Computed values

| formula | system | method | intrinsic atomic orbital charge on the most negative donor atom [e] | intrinsic atomic orbital charge on the most positive H [e] |
|---|---|---|---|---|
| C<sub>3</sub>H<sub>7</sub>NO<sub>2</sub> in water | singlet, protonated at amine N; ligand, in any protonation state: β-alaninate | ωB97M-V/SMD//B3LYP-D4 with no outer waters | -0.76 | 0.381 |